Computed values

In3AlO6 (space group P-6m2)
functional: DFT (PBEsol)
electron effective mass m*: 0.20 mₑ